Simulation summary

When CrTaS2Se2 in P3m1 (-1.5% biaxial strain in the (0001) plane) is calculated with LDA, the density of states N(E) averaged over approximately EF ± 0.2 eV is 0.490 states/eV per atom. When an atomically thin sheet of ZrTe₂ (strained +6% along both in-plane axes) is calculated with PBEsol, the ionization energy is 4.98 eV. When MnGeSSe in Pmn2₁ is calculated with LDA, the density of states N(E) averaged over approximately EF ± 0.2 eV is 0.203 states/eV per atom, the spin polarization around the Fermi energy is 10.09 % and the largest single-site spin moment (m_max) is 4.620 μB. We ran PBE on Ag₂PbGeSe₄ in I4̄ (-1% [110] uniaxial strain) (remark: doubtful) and found that its hole effective mass mh* harmonically averaged over directions is 0.621 m_0. We ran PBE+D3(BJ) on WMoSeTe₃ in Pm ((001)-plane biaxial strain: +1%) and found that its unit cell dimension a is 6.216 Å, its lattice constant b is 3.465 Å, its unit-cell edge length c is 13.11 Å, its calculated density is 8.725 g/cm3, its average nearest-neighbor distance ⟨dNN⟩ is 2.692 Å and its shortest Mo nearest-neighbour distance is 2.626 Å. When rhombohedral Bi₂Se₃ in R3̄m ((0001)-plane biaxial strain: +0.8%) is calculated with PBEsol+D3(BJ), the energy relative to the unstrained structure is 0.876 meV per atom and the mean in-plane stress σ∥ (positive = tensile) is 0.683 GPa. When KBiZr₂O₆ in C2/m is calculated with r2SCAN+D3(BJ), the hole effective mass mh* harmonically averaged over directions is 0.726 m_0. When face-centered cubic Nb is calculated with GFN1-xTB (tight binding), the energy relative to the body-centred cubic (bcc) structure is 157.0 meV per atom.